Crystal  Space group  System  Theory  Result
VO2F  P21/c  (001) surface  r2SCAN+U+rVV10  surface energy σ 0.34 J/m²
Ba2IrO4  I4/mmm  -  r2SCAN  incompressibility 125 GPa
Ti4Ag2SiC2  P63/mmc, no. 194  -  r2SCAN  cell volume per atom 13.9 Å^3/atom
Nb2Co3Ge  P63/mmc, no. 194  -  r2SCAN  theoretical density 8.82 g/cm^3; atomization energy per atom 5.40 eV/atom; density of states at the Fermi level 0.628 per eV per atom